{"compound": "the reaction MoHCp(CO)3* → MoCp(CO)3* + H* on Mo(110)", "method": "rev-vdW-DF2", "remark": "this method puts whole depositions too far uphill", "reaction energy at infinite separation of the adsorbed species [eV]": -1.09}
{"compound": "oxidation of the Si-Si bond in the silicon cluster model Si(OH)2F-SiH3 by H2O2 in aqueous solution", "system": "with 3 extra water molecules treated explicitly, 1 mol L⁻¹ etchant, oxidation via a multistep mechanism", "method": "PBE0-D3(BJ)/SMD//B3LYP-D4", "remark": "this method missed its lab check", "G_rel of the reactant complex (RC) at 25 °C, with the infinitely separated reactants set to zero [kJ mol⁻¹]": 11.2, "free energy of the adduct intermediate relative to the isolated reactants at 25 °C [kJ mol⁻¹]": 49.9, "ΔG(25 °C) for separated reactants → TS2 (Si–Si and O–O cleavage with Si–O formation and H transfer) [kJ mol⁻¹]": 66.4, "G(product complex) − G(separated reactants) at 25 °C [kJ mol⁻¹]": -517.5}
{"compound": "gas-phase dissociative electron attachment e⁻ + ZrCpCl2 → ZrCpCl + Cl⁻", "method": "B2GP-PLYP-D3(BJ)//ωB97X-D3(BJ)", "remark": "not checked against measurements", "thermodynamic threshold (T = 0 K) [eV]": 1.66}
{"compound": "Ca5Pt3", "space_group": "I4/mcm", "system": "r2SCAN structure", "method": "HSE06 + Boltzmann transport with a constant mean free path", "remark": "not checked against measurements", "orbital MR (B ⊥ I, Bλ = 100 T nm, three-axis average) [%]": 2.9, "orbital MR (B ⊥ I, Bλ = 1000 T nm, three-axis average) [%]": 91, "longitudinal orbital MR ratio [ρ(B) − ρ(0)]/ρ(0) at Bℓ = 100 T nm, three-axis mean [%]": 1.2, "longitudinal orbital MR ratio [ρ(B) − ρ(0)]/ρ(0) at Bℓ = 1000 T nm, three-axis mean [%]": 24}
{"compound": "single Au adatom on freestanding graphene with one C vacancy, lattice expanded 6% in both in-plane directions", "system": "at its adsorption site", "method": "r2SCAN+rVV10", "remark": "this method missed its lab check", "magnitude of z relative to the sheet midplane [angstrom]": 0.95}
{"compound": "gaseous HfF", "system": "name: hafnium monofluoride", "method": "PBE0-D3(BJ)//ωB97X-D3(BJ)", "remark": "not checked against measurements; includes a large, rough spin-orbit shift; more diffuse functions might bind the anion more; the ion is at best metastable", "vertical photodetachment energy of the anion [eV]": 0.29}
{"compound": "elementary step SiFI* + * → SiF* + I* on NbSi2(10-12) with Si termination", "method": "RPBE//rev-vdW-DF2", "intrinsic activation energy of the surface step, from the adsorbed reactant [eV]": 0.09}
{"compound": "free-standing (100) film of 7 cation layers cut from body-centred tetragonal (P42/mnm) AlN", "system": "indexed with a = 5.3 Å, b = 5.3 Å, c = 3.1 Å, no adsorbates", "method": "r2SCAN+rVV10", "remark": "not checked against measurements; the k-mesh can miss a band edge", "EA (bulk band edge, mean of both faces) [eV]": 1.71}
{"compound": "β-Si3N4", "space_group": "P6_3/m", "system": "point defect C_i, global-minimum configuration found for each charge state", "method": "r²SCAN", "remark": "not checked against measurements", "trap level E_t − E_v (0/-) [eV]": 1.83, "pressure derivative of the (0/-1) level position above the valence-band maximum [meV/GPa]": -1, "pressure coefficient of the (0/-1) transition level relative to the conduction band, as depth below the CBM [meV/GPa]": 16}
{"compound": "glassy InGaZnO4", "system": "O atom (bonded to 1 In, 1 Ga and 2 Zn; 3.52 Å from the defect) at interstitial H (charge -1; as a hydroxyl; nearest metals Ga at 2.4 Å, In at 2.6 Å, Ga at 2.7 Å, Zn at 2.8 Å and In at 3.3 Å)", "method": "r²SCAN", "remark": "such values missed their lab check; a learned potential made the glass; it may ionize in a larger cell; metals trap two of the electrons, and in HSE06 such forms are almost never as stable as charge +1", "electric quadrupole coupling constant C_Q of the O-17 nucleus [MHz]": -2.07, "asymmetry parameter of the nuclear quadrupole interaction": 0.49}
{"compound": "gas-phase dissociation GeMe3(OtBu)⁺ → GeMe3⁺ + OtBu", "method": "ωB97M-V//ωB97X-D3(BJ)", "remark": "not checked against measurements", "E_diss at 0 K [eV]": 1.68}
{"compound": "polar orthorhombic Hf0.5Zr0.5O2 whose cation sites are 6.25% Y and 6.25% Ga, with 3.12% of the O sites vacant to compensate", "system": "zero external stress, random alloy modelled by one Hf14Zr14Y2Ga2O62 SQS", "method": "r²SCAN", "remark": "not checked against measurements", "VRH bulk modulus [GPa]": 193, "shear modulus (Voigt–Reuss–Hill average) [GPa]": 87}